DFT results

[LAK on r2SCAN geometries] amorphous In-Ga oxide (In:Ga = 2:1), In atom (bonded to 6 O at 2.10 to 2.35 Å), defect-free, quenched sample 7 (remark: such values missed their lab check, which had only other elements; a learned potential made the glass): ¹¹⁵In NQCC (C_Q) = -225 MHz
[r2SCAN+rVV10] dangling bond of Si3≡C• type near the SiO2 interface with both polar faces of 4H-SiC (model 2), 0.8 Å into the 4H-SiC from interface 2, the C face, (000-1), of 4H-SiC against SiO2, total charge 0, reaction: C• + H2 → C-H + H (remark: one path at one site in one model; the same calculation in HSE06 missed its lab check): forward barrier height = 0.03 eV, reverse activation energy = 0.22 eV, total-energy change from initial to final state = -0.19 eV
[ωB97M-V/C-PCM//B3LYP-D4] the aqueous cleavage of the Ge-Ge bond of GeH3-GeH3 (a cluster model of germanium) by OH⁻ with N(CH3)4⁺, 3 further explicit waters, etchant at 1 mol/L, its parts already together, direct path with no adduct (remark: this method missed its lab check; the change with temperature is unreliable; a structure keeps a stray imaginary mode; ωB97M-V's barriers for Ge and SiGe are far above those from measured etch rates): log10 of the Eyring rate constant per bond (s⁻¹) at 80 °C and 1 M preassociated etchant = -1.8
[r2SCAN ΔSCF on r2SCAN+rVV10 geometries] pristine (-111) facet of m-HfO2, surface O atom (bonded to 2 Hf, and to Co of the adsorbate; level with the adsorbate-free surface's top heavy atom) beside the adsorbed product of the step CCTBA → CO* + C11H10Co2O5* (CCTBA dissociates at its Co-C bond), surface coverage 0.76 nm⁻² (remark: its lab check passed, but had no case like this; the product may have lower forms): O 1s binding energy (referenced to the vacuum level of the adsorbate-free surface, calibrated to one measured line) = 534.80 eV, O 1s chemical shift referenced to the substrate's own O 1s line = -0.68 eV, ΔBE_initial(O 1s) vs. substrate peak = -0.46 eV, O 1s XPS shift due to final-state effects, measured from the substrate's own peak = -0.22 eV
[r2SCAN ΔSCF on HSE06 geometries] amorphous Al2O3 on an amorphous In3GaZn2O8 substrate, added N atom (bonded to 1 Al at 1.80 Å, 1 Ga at 1.91 Å and 1 In at 2.10 Å; 0.1 Å into the amorphous In3GaZn2O8 from the interface) at an O vacancy with added N (charge -1; 0.1 Å into the amorphous In3GaZn2O8 from the interface) in a stack (remark: atoms' shifts narrowly missed their lab check; one small model of the interface): N 1s photoelectron binding energy Eb (from the a-In3GaZn2O8 valence-band top, scale anchored to one experimental line) = 394.18 eV
[rev-vdW-DF2] Al adatom on the Se side of free-standing monolayer Janus 2H-WSSe: thermodynamically stable charge state with the Fermi level at mid-gap = 1 e
[BEEF-vdW on rev-vdW-DF2 geometries] H-passivated Ge(111) surface with one H per top-layer Ge, ordered monolayer of the alkene C10H20 (Ge-H* + R-CH=CH2 → Ge-CH2CH2R*, R = octyl) (remark: this kind of calculation missed its lab check): molecular surface concentration (3.61 or 4.81, whichever has the lower energy per molecule) = 3.61 molecules/nm²
[r2SCAN meta-GGA] Zn2SnO4 (P4122) with Al on 12.5% of the Zn sites (3.1×10²¹ cm⁻³), periodic array of neutral dopants, site beside 6 O, at the undoped r2SCAN lattice (remark: not checked against measurements): Δ_SOC(EF − EC) for the undoped host with rigid bands at the same electron concentration n = -0.001 eV
[ωB97M-V/SMD//B3LYP-D4] second intermediate in the aqueous cleavage of the B-O bond of B(OH)2-OSi(OH)3 (a cluster model of borosilicate glass) by OH⁻, 6 further explicit waters, etchant at 1 mol/L, associative path; at this point: adduct: WBI(B–O_leaving) = 0.72, q_IAO(central B) = 0.86 e, q_IAO(leaving O) = -0.90 e
[r2SCAN+rVV10] free-standing rutile (P42/mnm) TiO2(110) slab with 6 cation layers, 2×1 cell with bare faces: 2 Sm substituted for Ti, 1 V_O, 38 Å² cell, dopant layer = 2nd cation layer from the surface (remark: not checked against measurements): site-averaged samarium effective coordination number = 6.9, average bond length d_avg at the Sm site = 2.364 Å, average q_Bader(Sm) = 2.15 e, min. Sm–Sm pair distance = 4.10 Å, distance from the O vacancy to the nearest Sm atom = 1.00 Å, change in bond vectors far from the dopant atoms (mean) = 0.04 Å
[HSE06 on r2SCAN+rVV10 geometries] vacancy-compensated Sc-doped ZrO2 (monoclinic, P21/c) with 12.5% Sc on cation sites and 3.12% vacancies on O sites, film constrained in plane to the (001) net of the polar phase, biaxially strained by -2%, own lowest-energy orientation, alloy modeled by one Zr28Sc4O62 SQS (remark: not checked against measurements; the polar phase is strongly distorted): highest occupied electronic level measured from that of the polar Pca2_1 film, with energies lined up at the anions = -0.18 eV, lowest unoccupied level relative to that of the polar Pca21 film, aligned at the anions = -0.36 eV
[rev-vdW-DF2] reaction Rh(EtCp)(cod)* → Rh(cyclo[CH2CH2CHCHCH2CHCHCH])(EtCp)* + H* on Rh(111) precovered with 7.6 O per nm², 1.57 nm² cell, cod: 1,5-cyclooctadiene (remark: this method missed its lab check on clean surfaces' barriers; includes a transfer of charge that depends on the cell, and is probably overstated; the layer has a lower arrangement that the search missed; the layer rearranges into a higher form than its reference, and a lower one may exist; the search may have missed a lower arrangement of the layer): forward barrier Ea,fwd, referenced to the adsorbed reactant = 0.89 eV
[RPBE + harmonic transition-state theory on rescaled rev-vdW-DF2 geometries and vibrations] F out-diffusion at Al-terminated NiAl(100), 1.5 × 10¹⁴ F atoms/cm², migration from the most favorable site 2.15–4.3 Å deep to the most favorable one no deeper than 2.15 Å (remark: not checked against measurements): common logarithm of the first-order rate constant (s⁻¹) at 200 °C = 11.7, common logarithm of the first-order rate constant (s⁻¹) at 300 °C = 11.9, common logarithm of the first-order rate constant (s⁻¹) at 400 °C = 12.1
[harmonic transition-state theory on rev-vdW-DF2] elementary step CH3CH2OH* → CH2CH2OH* + H* on Cl-covered Ru(0001) with 5.9 preadsorbed Cl atoms per nm², A = 1.02 nm² (remark: this method missed its lab check on clean surfaces' barriers; the barrier may be too high, as the path starts above the reactants' lowest state): base-10 logarithm of the forward reaction rate constant in s⁻¹ at 200 °C = 4.4, base-10 logarithm of the forward reaction rate constant in s⁻¹ at 300 °C = 5.6, base-10 logarithm of the forward reaction rate constant in s⁻¹ at 400 °C = 6.5, 300 °C reverse rate constant per site at unit coverages, log10(k/s⁻¹) = 8.2
[rev-vdW-DF2] CO adsorbed on the Al(CH3)-precovered (4.0 nm⁻²), Al/Rh-terminated RhAl(110) surface, A = 1.01 nm²: nearest surface Rh distance from adsorbate C = 1.86 Å, d(C–O) in the adsorbate = 1.16 Å
[HSE06 on r2SCAN+rVV10 geometries] HfO2 (polar orthorhombic Pca2₁) doped with Ca on 6.25% of the cation sublattice and charge-balanced by vacancies on 3.12% of O sites, film constrained in plane to the (001) net of the polar phase, biaxially strained by -2%, own lowest-energy orientation, alloy modeled by one Hf30Ca2O62 SQS (remark: not checked against measurements): highest occupied electronic level measured from that of the polar Pca2_1 film, with energies lined up at the anions = -0.04 eV, lowest unoccupied level relative to that of the polar Pca21 film, aligned at the anions = -0.04 eV